With r²SCAN, we obtain for KAuH3 (I4/mmm) an electron DOS effective mass of 2.5 mₑ, a conduction band effective density of states Nc at room temperature of 1e+20 cm⁻³, an energy offset of the second conduction band from the first of 0.98 eV, an effective mass (holes) of 0.30 mₑ, a hole DOS mass mdh of 1.2 mₑ and an effective density of states for holes at room temperature of 3.3e+19 cm⁻³. Calculations on C8H7ClO2 (P21/c) with r2SCAN+rVV10 yield an electron DOS effective mass of 6.7 mₑ, a conduction band effective density of states Nc at room temperature of 4.3e+20 cm⁻³, an energy offset of the second conduction band from the first of 0.00 eV, an effective mass (holes) of 9.9 mₑ, a hole DOS mass mdh of 7.5 mₑ and an effective density of states for holes at room temperature of 5.2e+20 cm⁻³. With r2SCAN+rVV10, we obtain for TaICl3 (Immm) an electron DOS effective mass of 4.4 mₑ, a conduction band effective density of states Nc at room temperature of 2.3e+20 cm⁻³, an energy offset of the second conduction band from the first of 0.41 eV, an effective mass (holes) of 10 mₑ, a hole DOS mass mdh of 21 mₑ and an effective density of states for holes at room temperature of 2.4e+21 cm⁻³. With r²SCAN, we obtain for SrO2 (Immm) an electron DOS effective mass of 1.7 mₑ, a conduction band effective density of states Nc at room temperature of 5.4e+19 cm⁻³, an energy offset of the second conduction band from the first of 4.01 eV, an effective mass (holes) of 1.5 mₑ, a hole DOS mass mdh of 3.2 mₑ and an effective density of states for holes at room temperature of 1.4e+20 cm⁻³. Calculations on CrCoLi2O4 (P2/m) with r2SCAN+U yield an electron DOS effective mass of 2.0 mₑ, a conduction band effective density of states Nc at room temperature of 7e+19 cm⁻³, an energy difference from the first conduction band to the next with the same spin of 0.18 eV, an effective mass (holes) of 5.9 mₑ, a hole DOS mass mdh of 17 mₑ and an effective density of states for holes at room temperature of 1.8e+21 cm⁻³. Calculations on MoZnF5 (C2/c) with r2SCAN+U yield an electron DOS effective mass of 0.63 mₑ, a conduction band effective density of states Nc at room temperature of 1.3e+19 cm⁻³, an energy difference from the first conduction band to the next with the same spin of 0.57 eV, a hole DOS mass mdh of 41 mₑ, an effective density of states for holes at room temperature of 6.6e+21 cm⁻³ and an energy separation to the next valence band of the same spin of 0.24 eV. With r²SCAN, we obtain for TiP2O7 (P21/c) an electron DOS effective mass of 3.3 mₑ, a conduction band effective density of states Nc at room temperature of 1.5e+20 cm⁻³, an energy offset of the second conduction band from the first of 0.00 eV, an effective mass (holes) of 3.2 mₑ, a hole DOS mass mdh of 3.6 mₑ and an effective density of states for holes at room temperature of 1.7e+20 cm⁻³. Calculations on Mn3CsO6 (C2/m) with r2SCAN+U yield an electron DOS effective mass of 6.9 mₑ, a conduction band effective density of states Nc at room temperature of 4.5e+20 cm⁻³, an energy difference from the first conduction band to the next with the same spin of 0.10 eV, an effective mass (holes) of 7.3 mₑ, a hole DOS mass mdh of 10 mₑ and an effective density of states for holes at room temperature of 8.1e+20 cm⁻³. Calculations on K2SeBr4 (I4/mmm) with r2SCAN+rVV10 yield an electron DOS effective mass of 2.7 mₑ, a conduction band effective density of states Nc at room temperature of 1.1e+20 cm⁻³, an energy offset of the second conduction band from the first of 0.89 eV, an effective mass (holes) of 5.9 mₑ, a hole DOS mass mdh of 10 mₑ and an effective density of states for holes at room temperature of 8.1e+20 cm⁻³. With r2SCAN+U+rVV10, we obtain for MnKRbCl4 (P21/m) an electron DOS effective mass of 0.56 mₑ, a conduction band effective density of states Nc at room temperature of 1.1e+19 cm⁻³, an energy difference from the first conduction band to the next with the same spin of 0.20 eV, an effective mass (holes) of 2.3 mₑ, a hole DOS mass mdh of 8.2 mₑ and an effective density of states for holes at room temperature of 5.9e+20 cm⁻³. Calculations on C8H10Br2N6Zn (P-1) with r2SCAN+rVV10 yield an electron DOS effective mass of 6.0 mₑ, a conduction band effective density of states Nc at room temperature of 3.7e+20 cm⁻³, an energy offset of the second conduction band from the first of 0.11 eV, an effective mass (holes) of 7.2 mₑ, a hole DOS mass mdh of 9.5 mₑ and an effective density of states for holes at room temperature of 7.4e+20 cm⁻³. With r2SCAN+rVV10, we obtain for YbCsBr3 (Pm-3m) an electron DOS effective mass of 0.32 mₑ, a conduction band effective density of states Nc at room temperature of 4.5e+18 cm⁻³, an energy offset of the second conduction band from the first of 0.28 eV, an effective mass (holes) of 31 mₑ, a hole DOS mass mdh of 35 mₑ and an effective density of states for holes at room temperature of 5.1e+21 cm⁻³. Calculations on ThZnAsN (R-3m) with r²SCAN yield an electron DOS effective mass of 0.50 mₑ, a conduction band effective density of states Nc at room temperature of 8.8e+18 cm⁻³, an energy offset of the second conduction band from the first of 0.40 eV, an effective mass (holes) of 0.51 mₑ, a hole DOS mass mdh of 1.2 mₑ and an effective density of states for holes at room temperature of 3.3e+19 cm⁻³. With r²SCAN, we obtain for AuCuSe3S (P21/m) an electron DOS effective mass of 0.79 mₑ, a conduction band effective density of states Nc at room temperature of 1.8e+19 cm⁻³, an energy offset of the second conduction band from the first of 0.78 eV, an effective mass (holes) of 0.53 mₑ, a hole DOS mass mdh of 0.72 mₑ and an effective density of states for holes at room temperature of 1.5e+19 cm⁻³. Calculations on RbTlCdBr6 (P312) with r2SCAN+rVV10 yield an electron DOS effective mass of 0.75 mₑ, a conduction band effective density of states Nc at room temperature of 1.6e+19 cm⁻³, an energy offset of the second conduction band from the first of 2.32 eV, an effective mass (holes) of 5.5 mₑ, a hole DOS mass mdh of 16 mₑ and an effective density of states for holes at room temperature of 1.6e+21 cm⁻³. Calculations on C14H12ClNO2 (P-1) with r2SCAN+rVV10 yield an electron DOS effective mass of 12 mₑ, a conduction band effective density of states Nc at room temperature of 1e+21 cm⁻³, an energy offset of the second conduction band from the first of 0.06 eV, an effective mass (holes) of 6.7 mₑ, a hole DOS mass mdh of 8.1 mₑ and an effective density of states for holes at room temperature of 5.8e+20 cm⁻³. With r2SCAN+rVV10, we obtain for Pa2SeCl8 (C2/m) an electron DOS effective mass of 20 mₑ, a conduction band effective density of states Nc at room temperature of 2.2e+21 cm⁻³, an energy offset of the second conduction band from the first of 0.00 eV, an effective mass (holes) of 14 mₑ, a hole DOS mass mdh of 7.9 mₑ and an effective density of states for holes at room temperature of 5.6e+20 cm⁻³. With r²SCAN, we obtain for IrRb2H7 (C2/c) an electron DOS effective mass of 1.0 mₑ, a conduction band effective density of states Nc at room temperature of 2.7e+19 cm⁻³, an energy offset of the second conduction band from the first of 0.38 eV, an effective mass (holes) of 47 mₑ, a hole DOS mass mdh of 20 mₑ and an effective density of states for holes at room temperature of 2.2e+21 cm⁻³. Calculations on Cs2Sr(N3)4 (Cmcm) with r²SCAN yield an electron DOS effective mass of 4.0 mₑ, a conduction band effective density of states Nc at room temperature of 2e+20 cm⁻³, an energy offset of the second conduction band from the first of 0.11 eV, an effective mass (holes) of 17 mₑ, a hole DOS mass mdh of 11 mₑ and an effective density of states for holes at room temperature of 8.6e+20 cm⁻³. With r²SCAN, we obtain for TiLiK2P2 (Ibam) an electron DOS effective mass of 3.9 mₑ, a conduction band effective density of states Nc at room temperature of 1.9e+20 cm⁻³, an energy difference from the first conduction band to the next with the same spin of 0.27 eV, an effective mass (holes) of 8.1 mₑ, a hole DOS mass mdh of 11 mₑ and an effective density of states for holes at room temperature of 9.5e+20 cm⁻³. With r²SCAN, we obtain for stannite-type SnFeCu2Se4 an electron DOS effective mass of 1.6 mₑ, a conduction band effective density of states Nc at room temperature of 5e+19 cm⁻³, an energy difference from the first conduction band to the next with the same spin of 0.18 eV, an effective mass (holes) of 0.87 mₑ, a hole DOS mass mdh of 1.4 mₑ and an effective density of states for holes at room temperature of 4.3e+19 cm⁻³. Calculations on C5H5CuN3O6 (C2/c) with r2SCAN+rVV10 yield an electron DOS effective mass of 28 mₑ, a conduction band effective density of states Nc at room temperature of 3.6e+21 cm⁻³, an energy difference from the first conduction band to the next with the same spin of 0.00 eV, a hole DOS mass mdh of 19 mₑ, an effective density of states for holes at room temperature of 2.1e+21 cm⁻³ and an energy separation to the next valence band of the same spin of 0.00 eV. With r²SCAN, we obtain for BaSrAl4O8 (Imm2) an electron DOS effective mass of 0.43 mₑ, a conduction band effective density of states Nc at room temperature of 7e+18 cm⁻³, an energy offset of the second conduction band from the first of 1.86 eV, an effective mass (holes) of 5.7 mₑ, a hole DOS mass mdh of 11 mₑ and an effective density of states for holes at room temperature of 8.6e+20 cm⁻³. With r2SCAN+rVV10, we obtain for W2TeSe3 (P-6m2) an electron DOS effective mass of 2.3 mₑ, a conduction band effective density of states Nc at room temperature of 8.6e+19 cm⁻³, an energy offset of the second conduction band from the first of 0.00 eV, an effective mass (holes) of 0.90 mₑ, a hole DOS mass mdh of 2.0 mₑ and an effective density of states for holes at room temperature of 7e+19 cm⁻³.